Computed values

formula, system, method, remark, activation barrier (from the adsorbed state) [eV]
α-cristobalite SiO₂ cut along the (101) plane and hydroxylated to 4.9 Q³ Si–OH groups per nm², "etch step (*O)3SiCl + H2O(g) → (*O)2SiCl(OH) + *OH (H2O breaking the Si-O back bond), supercell cross-section 1.63 nm²", RPBE//r2SCAN+rVV10, r2SCAN+rVV10 missed its lab check on barriers; a higher saddle may lie on the way, 1.91